Simulation summary

compound	space group	case	experiment	functional	theoretical energy band gap [eV]
Ba2Ni2In	R-3m	-	-	HSEsol	0.0
Sn3S2Se4	P-3m1	-	-	r²SCAN+D3(BJ)	1.0
ScNiC2	Amm2	-	-	HSE	0.0
ZnAlCl4	P-1, #2	-	-	DSH+SOC	6.1
Ti2SnN	R-3m	-	-	r²SCAN	0.0
Au2AgCd	P4/mmm	-	-	r²SCAN	0.0
Hf2ZrTaTi8	C2/m, #12	-	-	HSE	0.0
NiAs-type magnesium selenide	P63/mmc, #194	-	MgSe (zinc blende, F-43m): band gap 4.05 eV (300 K)	HSE	3.4
V2Mo3	Fmmm, #69	-	-	HISS	0.0
CaMnS2O8	C2/m, #12	on the lattice of CaCoS2O8	-	HSE	5.8
BiTeF	P63mc	-	-	HSEsol	1.7
methane	C2/c, #15	-	-	PBEsol+D3(BJ)	7.6